1. amorphous indium zinc oxide with an atomic In:Zn ratio of 1:3, O atom (bonded to 1 In and 3 Zn; 3.15 Å from the defect) at an O vacancy holding one H (charge +1; as H on metal; the missing O was bonded to 2 In and 2 Zn; nearest metals In at 2.1 Å, Zn at 2.2 Å, In at 2.5 Å, Zn at 2.7 Å and Zn at 2.7 Å): HSE06 on r2SCAN geometries (remark: such values missed their lab check; a learned potential made the glass) ¹⁷O quadrupolar coupling constant C_Q 3.49 MHz
2. attack of two HF molecules in water that cleaves the Si–O bond of Si(OH)2F-OSiH3 (a molecular model of SiO2), 3 further explicit waters, etchant at 1 mol/L, its parts already together, associative path: ωB97M-V/SMD//B3LYP-D4 (remark: this method missed its lab check) contribution of the gas-phase electronic energy to Δ‡G at T = 25 °C -28.5 kJ/mol, implicit solvation term in ΔG‡ (25 °C) 2.5 kJ/mol, zero-point correction to the Gibbs free energy barrier at 25 °C 14.4 kJ/mol, thermal contribution to the activation enthalpy (excluding zero-point energy) at 25 °C -3.3 kJ/mol, −TΔS contribution to ΔG‡ at 25 °C 61.8 kJ/mol
3. InGaZnO4 (R3m) with Ti on 6.25% of the Ga sites (7.7×10²⁰ cm⁻³), crystal with Ga and Zn in separate layers, periodic array of neutral dopants, at the undoped r2SCAN lattice, no spin-orbit coupling: r²SCAN (remark: not checked against measurements) mean energy of the second-lowest Ti d level in the conduction band (above the valence band edge) 3.78 eV, bottom of the second-lowest Ti d level in the conduction band (above the valence band edge) 3.69 eV, top of the second-lowest Ti d level in the conduction band (above the valence band edge) 3.86 eV, filling of the second-lowest Ti d level in the conduction band 0.0 %, share on Ti of the second-lowest Ti d level in the conduction band 67 %
4. HfO2:Al (Pca2₁, 18.8% cation-site substitution, 4.69% of O sites vacant for charge balance), stress-free, one quasi-random Hf26Al6O61 cell: r2SCAN+rVV10 (remark: the polar phase is strongly distorted) V/N_cation 32.32 Å^3, ⟨δ_polar⟩ of the anions from fluorite sites 0.167 Å
5. Al(CH3)F2(ads) → Al(CH3)F(ads) + F(ads) on NiAl(110) with mixed Al/Ni termination: r2SCAN+rVV10//rev-vdW-DF2 (remark: this method puts whole depositions too far uphill) surface reaction energy ΔE, each adsorbate in its own cell 0.80 eV
6. sulfur incorporated on the molybdenum sublattice at the [1-10]-axis (112) symmetric tilt grain boundary of C11b-phase MoSi2, 1.22 solute atoms per nm²: RPBE (remark: not checked against measurements) most-stable-site segregation energy, bulk MoSi2 same-site reference, negative when bound -1.95 eV
7. elementary step HCN* → CH* + N* on CH-precovered Ru(0001) (9.8 CH/nm²), 1.02 nm² cell: rev-vdW-DF2 (remark: this method missed its lab check on clean surfaces' barriers) energy barrier for the surface reaction from the adsorbed initial state 0.80 eV, reverse activation energy relative to the separately adsorbed products 1.47 eV, ΔEa,app (covered − clean), with gas-phase reference states 0.80 eV
8. amorphous InGaZnO4 of low density (5.24 g/cm³), Zn atom (bonded to 4 O and 1 H; to 4 O without the defect; 1.81 Å from the defect) at interstitial H (charge -1; as H on metal; nearest metals Zn at 1.7 Å, Zn at 1.8 Å, In at 3.1 Å, In at 3.4 Å and Zn at 3.7 Å): r²SCAN (remark: not checked against measurements; a learned potential made the glass; the structure isn't a minimum in HSE06; usually not the lowest form at this charge; includes a lasting rearrangement of the glass; without the cell's charged background, about 0.2 eV higher per unit of positive charge; with the core hole its sign may differ) initial-state Zn 1s binding energy relative to the average for zinc in the defect-free film 0.40 eV, initial-state Zn 1s core-level binding energy shift relative to the same atom in the defect-free structure -0.25 eV
9. transformation of H2O plus SiF3(OH) into HF plus SiF2(OH)2 under aqueous conditions, undissociated molecules at 1 mol/L in pure water, no explicit solvent: LC-ωPBE-D3(BJ)/SMD//B3LYP-D4 (remark: checked against only a few measurements; the continuum hydrates HF too weakly) reaction free energy at 25 °C 18.0 kJ/mol
10. Ag substituting for one Rh atom at a depth of 1.8 Å in Rh(100): rev-vdW-DF2 vertical position of Ag above the clean surface's outermost atoms -1.84 Å, shift of Ag from its lattice site 0.01 Å, Ag–Rh NN distance 2.70 Å, Bader effective charge of Ag 0.06 e, maximal displacement magnitude among host atoms 0.05 Å
11. hydroxylated monoclinic ZrO2(-111), with 4.5 bridging OH per nm², butanethiol adsorbed, 1.33 nm² cell: transition-state theory on r2SCAN+rVV10 (remark: not checked against measurements; includes a rearrangement of the surface) Arrhenius Ea for molecular desorption at 250 °C 1.06 eV, log10 of the attempt frequency for molecular desorption in s⁻¹ at 250 °C 17.8, decadic logarithm of the molecular desorption rate constant in s⁻¹ at 150 °C 5.2, decadic logarithm of the molecular desorption rate constant in s⁻¹ at 250 °C 7.6, decadic logarithm of the molecular desorption rate constant in s⁻¹ at 350 °C 9.2, decadic logarithm of the molecular desorption rate constant in s⁻¹ at 450 °C 10.4
12. gaseous B(OEt), name: ethoxoboron: ωB97M-V without VV10//ωB97X-D3(BJ) (remark: not checked against measurements) static isotropic electronic polarizability α_iso 7.39 Å^3